* zincblende NiN: DFT-PBEsol (remark: without LO-TO splitting) maximum zone-center phonon frequency (no LO-TO splitting) 556 cm⁻¹
* monoclinic Al2In2N3Sb [No. 8]: DFT-PBEsol (remark: without LO-TO splitting) maximum zone-center phonon frequency (no LO-TO splitting) 685 cm⁻¹
* SrCa3S4 [P4/mmm], -0.75% uniaxial strain along [110]: r2SCAN+D3(BJ) (remark: without LO-TO splitting) maximum zone-center phonon frequency (no LO-TO splitting) 295 cm⁻¹
* tetragonal Tl3AgP2Se2 [No. 115]: DFT-PBEsol (remark: without LO-TO splitting) maximum zone-center phonon frequency (no LO-TO splitting) 279 cm⁻¹
* monoclinic Ag2SiSe3 [No. 14]: SevenNet-0 (machine-learned potential) (remark: without LO-TO splitting) maximum zone-center phonon frequency (no LO-TO splitting) 420 cm⁻¹
* orthorhombic Cs2H2FBr3 [No. 42]: optB88-vdW (remark: without LO-TO splitting) maximum zone-center phonon frequency (no LO-TO splitting) 2511 cm⁻¹
* Na2Li2CaP2 [R-3m]: DFT-PBEsol (remark: without LO-TO splitting) maximum zone-center phonon frequency (no LO-TO splitting) 411 cm⁻¹
* tetragonal NbSiP [No. 129], +4.5% shear, axes [001] and [110]: DFT-r2SCAN (remark: without LO-TO splitting) maximum zone-center phonon frequency (no LO-TO splitting) 457 cm⁻¹
* monoclinic RhNb [No. 10], pressure: 12 GPa: DFT-r2SCAN (remark: without LO-TO splitting) maximum zone-center phonon frequency (no LO-TO splitting) 235 cm⁻¹
* cubic TlLi3 [No. 225], pressure: 3 GPa: DFT (LDA) (remark: without LO-TO splitting) maximum zone-center phonon frequency (no LO-TO splitting) 400 cm⁻¹
* Ga2Al2AsP3 [P3m1]: DFT-r2SCAN (remark: without LO-TO splitting) maximum zone-center phonon frequency (no LO-TO splitting) 443 cm⁻¹
* tetragonal PbO [No. 87], +3.6% shear, axes [100] and [001]: r2SCAN+rVV10 (remark: without LO-TO splitting) maximum zone-center phonon frequency (no LO-TO splitting) 531 cm⁻¹
* tetragonal Ir2Nb [No. 139]: BLYP (remark: without LO-TO splitting) maximum zone-center phonon frequency (no LO-TO splitting) 152 cm⁻¹
* orthorhombic Mn2MgSe2Te [No. 44], using the MgZn2Se2Te cell parameters: DFT-HSE06 (remark: without LO-TO splitting) maximum zone-center phonon frequency (no LO-TO splitting) 312 cm⁻¹
* cubic ZnRu2Mo [No. 225], pressure: 10 GPa: PET-MAD-S 1.6 (machine-learned potential) (remark: without LO-TO splitting) maximum zone-center phonon frequency (no LO-TO splitting) 253 cm⁻¹
* hexagonal NbYN2 [No. 194]: DFT-r2SCAN (remark: without LO-TO splitting) maximum zone-center phonon frequency (no LO-TO splitting) 672 cm⁻¹
* PbCdSn2Te4 [P2/m], -1.6% uniaxial strain along [001]: DFT-r2SCAN (remark: without LO-TO splitting) maximum zone-center phonon frequency (no LO-TO splitting) 117 cm⁻¹
* rhombohedral MgPbC2O6 [No. 148], using the BaMgC2O6 cell parameters: DFT-PBEsol (remark: without LO-TO splitting) maximum zone-center phonon frequency (no LO-TO splitting) 1398 cm⁻¹
* bismuthinite (Bi2S3) [Pnma], +1.5% biaxial strain in the (100) plane: rVV10 (remark: without LO-TO splitting) maximum zone-center phonon frequency (no LO-TO splitting) 278 cm⁻¹
* rhombohedral SnPb3MgS5 [No. 160], ε_[0001] = -3.6%, uniaxial: PET-OMAD-S (machine-learned potential) (remark: without LO-TO splitting) maximum zone-center phonon frequency (no LO-TO splitting) 275 cm⁻¹
* hexagonal SnMg4C2Sb [No. 187]: PET-OMAD-S (machine-learned potential) (remark: without LO-TO splitting) maximum zone-center phonon frequency (no LO-TO splitting) 501 cm⁻¹
* rhombohedral Cd5S2Se3 [No. 160], +1% (0001) biaxial strain, out-of-plane dimension fixed: DFT-PBEsol (remark: without LO-TO splitting) maximum zone-center phonon frequency (no LO-TO splitting) 280 cm⁻¹
* Mg2CuAlSe4 [I-42m], -1.5% biaxial strain in the (100) plane: PET-OMAD-S (machine-learned potential) (remark: without LO-TO splitting) maximum zone-center phonon frequency (no LO-TO splitting) 347 cm⁻¹
* tetragonal WCaO4 [No. 88], ε_biax = +1.5% in the (001) plane: DFT-r2SCAN (remark: without LO-TO splitting) maximum zone-center phonon frequency (no LO-TO splitting) 920 cm⁻¹ [experimental value: unstrained WCaO4 (scheelite, I41/a): highest zone-centre phonon = 912 cm⁻¹ (single crystal, Raman, Ag mode)]
* ThCr2Si2-type Ni2LaAs2, ε_biax = -0.75% in the (001) plane: DFT-r2SCAN (remark: without LO-TO splitting) maximum zone-center phonon frequency (no LO-TO splitting) 240 cm⁻¹
* trigonal Sn2TiHfC4 [No. 156], -3% (11-20) biaxial strain, out-of-plane dimension fixed: DFT-PBEsol (remark: without LO-TO splitting) maximum zone-center phonon frequency (no LO-TO splitting) 776 cm⁻¹
* rhombohedral Cd4MgS5 [No. 160]: PET-OMAD-S (machine-learned potential) (remark: without LO-TO splitting) maximum zone-center phonon frequency (no LO-TO splitting) 364 cm⁻¹
* monoclinic GeTe2 [No. 14], using the SiTe2 cell parameters: r2SCAN+D3(BJ) (remark: without LO-TO splitting) maximum zone-center phonon frequency (no LO-TO splitting) 252 cm⁻¹
* tetragonal Pb2Al2KCs [No. 99], using the CsKIn2Pb2 cell parameters: DFT-r2SCAN (remark: without LO-TO splitting) maximum zone-center phonon frequency (no LO-TO splitting) 229 cm⁻¹
* trigonal ZnAu2LaSi2 [No. 164]: DFT-PBEsol (remark: without LO-TO splitting) maximum zone-center phonon frequency (no LO-TO splitting) 289 cm⁻¹
* tetragonal ZnPtRhTa [No. 119]: BEEF-vdW (remark: without LO-TO splitting) maximum zone-center phonon frequency (no LO-TO splitting) 192 cm⁻¹
* orthorhombic Li5NBr2 [No. 71], pressure: 12 GPa: DFT-r2SCAN (remark: without LO-TO splitting) maximum zone-center phonon frequency (no LO-TO splitting) 830 cm⁻¹